With r²SCAN, we obtain for CdBe2Ge2 (P4/nmm) a density of states within about 0.2 eV of the Fermi level of 0.206 states/eV per atom.

With LDA, we obtain for La6ZnAlC2 (P4/mmm) (on the lattice of La6ZnInC2) a density of states within about 0.2 eV of the Fermi level of 1.083 states/eV per atom.

With WC, we obtain for cubic Hg$_2$AuBi (F-43m, no. 216) a density of states within about 0.2 eV of the Fermi level of 0.548 states/eV per atom and a mean Fermi velocity of 7.667 10⁵ m/s.

With revPBE, we obtain for rhombohedral Hf$_2$VWMn$_4$ (R-3m, no. 166) (with the lattice vectors of Ti$_2$VWMn$_4$) a density of states within about 0.2 eV of the Fermi level of 0.585 states/eV per atom.

With RPBE+SOC, we obtain for NbMoAs4 (Cm) (+1.2% uniaxial strain along [010]) a density of states within about 0.2 eV of the Fermi level of 0.498 states/eV per atom.

Calculations on cubic HfCo$_2$ (Fd-3m, no. 227) (with the lattice vectors of TiCo$_2$) with r²SCAN yield a density of states within about 0.2 eV of the Fermi level of 0.870 states/eV per atom, a spin polarisation near the Fermi level of -43.07 % and a largest spin moment on one atom of 0.887 μB.

Calculations on cubic RuNi (Pm-3m, no. 221) with GGA-PBE yield a density of states within about 0.2 eV of the Fermi level of 1.194 states/eV per atom, a mean Fermi velocity of 4.049 10⁵ m/s and an energy relative to the P3m1 structure of 127.4 meV/atom.

Calculations on orthorhombic Zr$_4$Cu$_4$HgGe (Cmmm, no. 65) (+1% isotropic strain within the (010) plane) with rVV10 yield a density of states within about 0.2 eV of the Fermi level of 0.803 states/eV per atom.

Calculations on a two-dimensional (2D) nanosheet of ZrSnSe$_4$ (biaxial in-plane strain ε = +2%) with GGA-PBEsol yield a density of states within about 0.2 eV of the Fermi level of 0.205 states/eV per atom, an energy relative to the unstrained cell of 6.560 meV/atom and a mean in-plane stress, positive in tension of 1.308 N/m.

With revPBE, we obtain for tetragonal LaInBi (I4$_1$md, no. 109) a density of states within about 0.2 eV of the Fermi level of 0.541 states/eV per atom.

With r²SCAN, we obtain for hexagonal WC (P-6m2) (-4.5% biaxial strain in the (0001) plane) a density of states within about 0.2 eV of the Fermi level of 0.146 states/eV per atom.

Calculations on CdSnO2 (P4/mmm) (on the lattice of CdZnO2) with GGA-PBE yield a density of states within about 0.2 eV of the Fermi level of 0.149 states/eV per atom and a mean Fermi velocity of 5.630 10⁵ m/s.